Task: estimate the r2SCAN result for IrSrF6 in Fm-3m, #225 (remark: has imaginary modes).
Answer: most imaginary phonon frequency -29 cm-1 and highest phonon frequency 664 cm-1

Task: estimate the r2SCAN result for KNbO3 in Amm2 (remark: has imaginary modes).
Answer: most imaginary phonon frequency -39 cm-1, highest phonon frequency 907 cm-1 and highest longitudinal phonon frequency at gamma 826 cm-1